Calculated properties

At the DFT-PBEsol level, the band of the symmetric Ge-H stretch of GeH3 bonded to Ge (2 modes per cell) at the reacting site after the step Ge2H6(g) → GeH3* + GeH3* (at two bonded surface atoms (bare Ge and bare Ge)) on otherwise H-saturated Si(110) surface (1.3 nm² supercell) (remark: not checked against measurements; the product may have lower forms; rough, from few k-points) shows an IIR per cell (in-plane, x + y) of 22 km/mol.

At the rev-vdW-DF2 level, the band of the skeletal bend at N bonded to two C and two Mo (mixed with the rock of CH3 bonded to N; symmetric Mo-N stretch of N bonded to two C and two Mo; one mode per cell) at the reacting site before the step NMe2* → MeN=CH2* + H* (earlier: NMe2 is adsorbed alone) on clean Mo(110) surface (1.1 nm² supercell) (remark: not checked against measurements) shows an absolute IR intensity A per cell (E-field perpendicular to the surface) of 0.0 km/mol.

At the rev-vdW-DF2 level, the band of the rock of CH3 bonded to Si (the 2nd highest in wavenumber of 3 such; one mode per cell) at the reacting site after the step O-H* + O-SiMe2(NMe2)* → (O)2SiMe2* + HNMe2 (earlier: SiMe2(NMe2)2 binds at O-H and loses NMe2 as HNMe2) on OH-terminated amorphous SiO₂ (4.1 OH nm⁻²) (1.5 nm² supercell) (remark: not checked against measurements; one small patch, and a learned potential made the glass; the product may have lower forms) shows an absolute IR intensity A per cell (E-field perpendicular to the surface) of 0.2 km/mol.

At the rev-vdW-DF2 level, the band of the wag of NH2 bonded to Hf and Si (the 4th highest in wavenumber of 4 such; one mode per cell) at the reacting site after the step N-H* + HfBr4 → N-HfBr3* + HBr on β-Si3N4(0001) with 6.0 NH2 and 6.0 NH per nm² (1.5 nm² cell) (remark: not checked against measurements; the product may have lower forms; less sure, as it couples to atoms that were held) shows an absolute IR intensity A per cell (E-field perpendicular to the surface) of 6.3 km/mol.

According to rev-vdW-DF2, the band of the bend of OH bonded to two Zr (mixed with the rock of CH3 bonded to Si; the lower in wavenumber of 2 such; 3 modes per cell) at the reacting site after the step O-H* + SiMe3(NMe2) → O-SiMe3* + HNMe2 on hydroxylated (001)-oriented monoclinic ZrO₂ surface with 7.5 × 10¹⁴ bridging OH/cm² (1.1 nm² supercell) (remark: not checked against measurements; the product may have lower forms; less sure, as it couples to atoms that were held) has an absolute IR intensity A per cell (E-field perpendicular to the surface) of 20 km/mol.

According to DFT-PBEsol, the band of the bend of CH bonded to two C and Ru (mixed with the C-C stretch of CH bonded to two C and Ru; the 4th highest in wavenumber of 6 such; 2 modes per cell) at the reacting site after the step RuCp2 → Ru(C5H5)* + C5H5* on Ir(111), with a quarter layer of O in fcc hollows (2×2) (1.0 nm² supercell) (remark: not checked against measurements; the product may have lower forms) has an absolute IR intensity A per cell (E-field perpendicular to the surface) of 1.3 km/mol.

At the rev-vdW-DF2 level, the band of the bend of OH bonded to two Al (the higher in wavenumber of 2 such; 5 modes per cell) at the reacting site before the step O-H* + Ru(EtCp)2 → O-Ru(EtCp)* + EtCpH on hydroxylated α-Al2O3(0001), with 15.3 bridging OH per nm² (1.4 nm² cell) (remark: not checked against measurements) shows an absolute IR intensity A per cell (E-field perpendicular to the surface) of 50 km/mol.

According to r2SCAN+rVV10, the band of the skeletal bend at C bonded to two C and O (mixed with the Cu-O stretch of O bonded to C and Cu; the 4th highest in wavenumber of 4 such; one mode per cell) at the reacting site after the step Cu(acac)2 → Cu(acac)* + acac* on clean Ru(0001) surface (1.0 nm² supercell) (remark: not checked against measurements; the product may have lower forms) has an absolute IR intensity A per cell (E-field perpendicular to the surface) of 0.6 km/mol.